DFT results

We ran transition-state theory on ωB97M-V//r2SCAN+rVV10 on the reaction O-H* + Mo(MeCp)(CO)2(NO) → O-Mo(CO)2(NO)* + MeCpH (Mo(MeCp)(CO)2(NO) = dicarbonyl(methylcyclopentadienyl)(nitrosyl)molybdenum) on methylated amorphous SiO2 (a model of SiOCH), with 2.8 Si-CH3 and 1.4 OH per nm² (1.45 nm² cell, gas at 10 Pa) (remark: r2SCAN+rVV10 missed its lab check on sticking probabilities; one patch of a glass that a learned potential made; the slab may have a lower form) and found that its activation energy of the reaction from the adsorbed state, from the local Arrhenius slope at 250 °C is 1.55 eV, its log10 of the rate constant from the adsorbed state in s⁻¹ at 250 °C is -2.4, its log10 k_r (reverse reaction, k_r in s⁻¹) at 250 °C is 7.1 and its log10 of the reactive sticking probability at 250 °C is -13.1. When the reaction O-H* + Ru(tmm)(CO)3 → O-Ru(CO)3(tmm·H)* (Ru(tmm)(CO)3 = tricarbonyl(trimethylenemethane)ruthenium) at a full inhibitor layer of trimethoxy(propyl)silane (bound by Si(nPr)(OMe)3 + H* → SiC5H13O2* + CH4O; 2.3 per nm²), less one molecule per cell, on hydroxylated monoclinic ZrO2(-111), with 4.5 bridging OH per nm² (1.33 nm² cell, gas at 10 Pa) is calculated with transition-state theory on optB88-vdW//r2SCAN+rVV10 (remark: not checked against measurements; from a constrained structure, not a true saddle; the true top may be higher; with estimated vibrations), the activation energy of the reaction from the adsorbed state, from the local Arrhenius slope at 250 °C is 1.09 eV, the log10 of the rate constant from the adsorbed state in s⁻¹ at 250 °C is 2.0, the log10 k_r (reverse reaction, k_r in s⁻¹) at 250 °C is 9.1 and the log10 of forward reaction events per site per second at 250 °C, disregarding the reverse reaction is 0.7. When the reaction O-H* + Hf(NMe2)4 → O-Hf(NMe2)3* + HNMe2 (Hf(NMe2)4 = tetrakis(dimethylamido)hafnium) at a full inhibitor layer of 3-hexyne (bound by hexyne + H* → C6H11*; 2.8 per nm²) on Cu2O(100) with 5.6 bridging OH/nm² (model of native copper oxide) (1.43 nm² supercell, gas pressure 10 Pa) is calculated with transition-state theory on rev-vdW-DF2//r2SCAN+rVV10 (remark: not checked against measurements; with estimated vibrations), the activation energy of the reaction from the adsorbed state, from the local Arrhenius slope at 250 °C is 2.14 eV, the log10 of the rate constant from the adsorbed state in s⁻¹ at 250 °C is -10.7, the log10 k_r (reverse reaction, k_r in s⁻¹) at 250 °C is 13.0 and the log10 of the reactive sticking probability at 250 °C is -26.1. We ran transition-state theory on rev-vdW-DF2//r2SCAN+rVV10 on the reaction EtOH → OEt* + H* (by O-H scission; EtOH = ethanol) on bare (001) face of TiSi2 in the C54 structure (Strukturbericht notation) (1.57 nm² supercell, gas pressure 10 Pa) (remark: this method missed its lab check on sticking probabilities; the slab has a lower form) and found that its activation energy of the reaction from the adsorbed state, from the local Arrhenius slope at 250 °C is 0.32 eV, its log10 of the rate constant from the adsorbed state in s⁻¹ at 250 °C is 9.8 and its log10 of the reactive sticking probability at 250 °C is 0.0. When the reaction N-H* + MoO2Cl2 → N-MoO2Cl* + HCl at a full inhibitor layer of methanesulfonic acid (bound by MeSO3H + NH2* → CH3SO3* + NH3; 3.4 per nm²), less one molecule per cell, on a-Si3N4 surface bearing 4.3 NH2 groups and 4.3 NH groups per nm² (1.16 nm² supercell, gas pressure 10 Pa) is calculated with transition-state theory on optB88-vdW//r2SCAN+rVV10 (remark: not checked against measurements; its edge-sharing tetrahedra may be unusually reactive; one patch of a glass that a learned potential made; the slab has a lower form; with estimated vibrations), the activation energy of the reaction from the adsorbed state, from the local Arrhenius slope at 400 °C is 1.60 eV, the log10 of the rate constant from the adsorbed state in s⁻¹ at 400 °C is 1.2, the log10 k_r (reverse reaction, k_r in s⁻¹) at 400 °C is 7.5, the 400 °C desorption rate constant of the gaseous product, as log10(k/s⁻¹) is 13.1 and the log10 of the reactive sticking probability at 400 °C is -8.4. When the reaction AlMe3 → C3H8Al* + H* (by C-H scission; AlMe3 = trimethylaluminium) on pristine Cu(111) (0.88 nm² supercell, gas pressure 10 Pa) is calculated with transition-state theory on r2SCAN+rVV10 (remark: this method missed its lab check on sticking probabilities), the activation energy of the reaction from the adsorbed state, from the local Arrhenius slope at 250 °C is 0.86 eV, the log10 of the frequency factor for reaction of the adsorbed molecule in s⁻¹ at 250 °C is 12.5, the log10 of the rate constant from the adsorbed state in s⁻¹ at 250 °C is 4.2, the log10 k_r (reverse reaction, k_r in s⁻¹) at 250 °C is 5.7 and the log10 of the reactive sticking probability at 250 °C is -3.0. We ran transition-state theory on r2SCAN+rVV10 on the reaction Si-H* + SiH2I2 → Si-I* + SiH3I on Si(100)-(2×1):H with one H per dimer atom (1.18 nm² supercell, gas pressure 10 Pa) (remark: this method missed its lab check on sticking probabilities) and found that its activation energy of the reaction from the adsorbed state, from the local Arrhenius slope at 250 °C is 1.39 eV, its log10 of the frequency factor for reaction of the adsorbed molecule in s⁻¹ at 250 °C is 13.1, its log10 of the rate constant from the adsorbed state in s⁻¹ at 250 °C is -0.3, its log10 k_r (reverse reaction, k_r in s⁻¹) at 250 °C is -2.4 and its log10 of the reactive sticking probability at 250 °C is -14.8. When the reaction aniline → C6H6N* + H* (by C-H scission) on RuO2 (110), bare (1.18 nm² supercell, gas pressure 10 Pa) is calculated with transition-state theory on r2SCAN+rVV10 (remark: this method missed its lab check on sticking probabilities; r2SCAN+rVV10's magnetism here may be an artefact; with estimated vibrations), the activation energy of the reaction from the adsorbed state, from the local Arrhenius slope at 250 °C is 0.56 eV, the log10 of the frequency factor for reaction of the adsorbed molecule in s⁻¹ at 250 °C is 12.8, the log10 of the rate constant from the adsorbed state in s⁻¹ at 250 °C is 7.4, the log10 k_r (reverse reaction, k_r in s⁻¹) at 250 °C is 6.8 and the log10 of forward reaction events per site per second at 250 °C, disregarding the reverse reaction is 4.4. When the reaction Mo(PhEt)2 → C16H19Mo* + H* (by C-H scission; Mo(PhEt)2 = bis(ethylbenzene)molybdenum) at a full inhibitor layer of aniline (bound by aniline → C6H6N* + ½ H2; 2.6 per nm²), less one molecule per cell, on bare Mo(110) (1.54 nm² cell, gas at 10 Pa) is calculated with transition-state theory on r2SCAN+rVV10 (remark: not checked against measurements; a spectator ligand has slipped on or left its metal; with estimated vibrations), the activation energy of the reaction from the adsorbed state, from the local Arrhenius slope at 250 °C is 0.04 eV, the log10 of the frequency factor for reaction of the adsorbed molecule in s⁻¹ at 250 °C is 13.1, the log10 of the rate constant from the adsorbed state in s⁻¹ at 250 °C is 12.7 and the log10 k_r (reverse reaction, k_r in s⁻¹) at 250 °C is 2.9. When the reaction Hf(OtBu)4 → C16H35HfO4* + H* (by C-H scission; Hf(OtBu)4 = tetrakis(tert-butoxo)hafnium) at a full inhibitor layer of butanethiol (bound by BuSH → C4H9S* + ½ H2; 5.7 per nm²), less one molecule per cell, on pristine Ru(0001) (1.57 nm² supercell, gas pressure 10 Pa) is calculated with transition-state theory on r2SCAN+rVV10 (remark: not checked against measurements; with estimated vibrations), the activation energy of the reaction from the adsorbed state, from the local Arrhenius slope at 250 °C is 1.78 eV, the log10 of the frequency factor for reaction of the adsorbed molecule in s⁻¹ at 250 °C is 11.4, the log10 of the rate constant from the adsorbed state in s⁻¹ at 250 °C is -5.8, the log10 k_r (reverse reaction, k_r in s⁻¹) at 250 °C is 9.1 and the log10 of the reactive sticking probability at 250 °C is -19.7. When the reaction TiCl4 → TiCl3* + Cl* at a full inhibitor layer of butanethiol (bound by BuSH → C4H9S* + ½ H2; 5.6 per nm²) on TiN (100), bare (1.78 nm² supercell, gas pressure 10 Pa) is calculated with transition-state theory on r2SCAN+rVV10 (remark: not checked against measurements; from a constrained structure, not a true saddle; the inhibitors move aside, over an unknown barrier; the reference layer relaxed to a lower form; the top may be a constrained point on the way into the layer; with estimated vibrations), the activation energy of the reaction from the adsorbed state, from the local Arrhenius slope at 250 °C is 2.69 eV, the log10 of the frequency factor for reaction of the adsorbed molecule in s⁻¹ at 250 °C is 12.1, the log10 of the rate constant from the adsorbed state in s⁻¹ at 250 °C is -13.8 and the log10 of forward reaction events per site per second at 250 °C, disregarding the reverse reaction is -23.2. When the reaction O-H* + RuO4 → O-RuO3(OH)* on amorphous Si2N2O (1.7 NH2/nm², 3.4 OH/nm², 3.4 NH/nm²) (1.18 nm² supercell, gas pressure 10 Pa) is calculated with transition-state theory on rev-vdW-DF2//r2SCAN+rVV10 (remark: this method missed its lab check on sticking probabilities; an electron probably moves on adsorption; its edge-sharing tetrahedra may be unusually reactive; one patch of a glass that a learned potential made; the slab has a lower form), the activation energy of the reaction from the adsorbed state, from the local Arrhenius slope at 250 °C is 0.90 eV, the log10 of the rate constant from the adsorbed state in s⁻¹ at 250 °C is 3.1 and the log10 of forward reaction events per site per second at 250 °C, disregarding the reverse reaction is -5.0. We ran transition-state theory on rev-vdW-DF2//r2SCAN+rVV10 on the reaction [C4H10O3P]H* + Ru(EtCp)2 → [C4H10O3P]Ru(EtCp)* + EtCpH (Ru(EtCp)2 = bis(ethylcyclopentadienyl)ruthenium) at a full inhibitor layer of butylphosphonic acid (bound by BuPO3H2 + OH* → PC4H10O3* + H2O; 3.3 per nm²) on amorphous HfO2 with 6.7 OH/nm² (1.19 nm² supercell, gas pressure 10 Pa) (remark: not checked against measurements; from a constrained structure, not a true saddle; one patch of a glass that a learned potential made; with estimated vibrations) and found that its activation energy of the reaction from the adsorbed state, from the local Arrhenius slope at 250 °C is 2.75 eV, its log10 of the rate constant from the adsorbed state in s⁻¹ at 250 °C is -14.0, its log10 k_r (reverse reaction, k_r in s⁻¹) at 250 °C is 3.9 and its log10 of the reactive sticking probability at 250 °C is -26.5. We ran transition-state theory on HSE06-D3(BJ)//r2SCAN+rVV10 on the reaction GeH4 → GeH3* + H* on clean (100) surface of Si0.5Ge0.5 with p(2×2) ordering of buckled dimers (1.22 nm² supercell, gas pressure 10 Pa) (remark: r2SCAN+rVV10 missed its lab check on sticking probabilities; a lower path may exist; one random arrangement of the alloy) and found that its activation energy of the reaction from the adsorbed state, from the local Arrhenius slope at 250 °C is 0.49 eV, its log10 of the rate constant from the adsorbed state in s⁻¹ at 250 °C is 7.6, its log10 k_r (reverse reaction, k_r in s⁻¹) at 250 °C is -4.2 and its log10 of forward reaction events per site per second at 250 °C, disregarding the reverse reaction is 2.1. We ran transition-state theory on HSE06-D3(BJ)//r2SCAN+rVV10 on the reaction [C2H3O2]* + MoCp2H2 → H* + [C2H3O2]MoH(C5H5)2* (MoCp2H2 = bis(cyclopentadienyl)dihydridomolybdenum) at a full inhibitor layer of acetic acid (bound by AcOH + OH* → C2H3O2* + H2O; 5.4 per nm²), less one molecule per cell, on amorphous Al2O3 with 7.2 OH/nm² (1.11 nm² supercell, gas pressure 10 Pa) (remark: not checked against measurements; from a constrained structure, not a true saddle; one patch of a glass that a learned potential made; the reference layer relaxed to a lower form; the slab has a lower form; with estimated vibrations) and found that its activation energy of the reaction from the adsorbed state, from the local Arrhenius slope at 250 °C is 2.08 eV, its log10 of the rate constant from the adsorbed state in s⁻¹ at 250 °C is -7.7, its log10 k_r (reverse reaction, k_r in s⁻¹) at 250 °C is 11.7 and its log10 of forward reaction events per site per second at 250 °C, disregarding the reverse reaction is -13.4. We ran transition-state theory on r2SCAN+rVV10 on the reaction Mo(PhEt)2 → C16H19Mo* + H* (by C-H scission; Mo(PhEt)2 = bis(ethylbenzene)molybdenum) at a full inhibitor layer of aniline (bound by aniline → C6H6N* + ½ H2; 2.0 per nm²), less one molecule per cell, on bare W(110) (1.48 nm² cell, gas at 10 Pa) (remark: not checked against measurements; with estimated vibrations) and found that its activation energy of the reaction from the adsorbed state, from the local Arrhenius slope at 250 °C is 0.28 eV, its log10 of the frequency factor for reaction of the adsorbed molecule in s⁻¹ at 250 °C is 13.1, its log10 of the rate constant from the adsorbed state in s⁻¹ at 250 °C is 10.4 and its log10 k_r (reverse reaction, k_r in s⁻¹) at 250 °C is 9.2.